{"compound": "LaO2SbY", "space_group": "#107", "system": "N_O defect, site fraction 1/10", "method": "BEEF-vdW", "near-Fermi-level density of states (DOS, window half-width ≈ 0.4 eV) [states/eV per atom]": 0.182}
{"compound": "AlAu3", "space_group": "#69", "method": "PET-MAD-S 1.6 (machine-learned potential)", "volume per atom [Å³ per atom]": 16.8}